DFT results

the Σ9 (221)[1-10] symmetric tilt grain boundary in fcc Ir, pulled along its normal at 0 K with the lateral lattice held, 76-site bicrystal 5.4 Å across at its narrowest with boundaries 13 Å apart, 450 eV cutoff by r2SCAN meta-GGA => mean lateral stress σ<sub>lat</sub> at the normal-stress peak, tension positive 15.2 GPa, shear stress acting on the interface plane at the normal-stress maximum 0.1 GPa
the Σ5 (210)[001] symmetric tilt grain boundary in L12 Al3Sc, pulled along its normal at 0 K with the lateral lattice held, 56-site bicrystal 4.1 Å across at its narrowest with boundaries 13 Å apart, 450 eV cutoff by r2SCAN meta-GGA => mean lateral stress σ<sub>lat</sub> at the normal-stress peak, tension positive 5.7 GPa, shear stress acting on the interface plane at the normal-stress maximum 0.0 GPa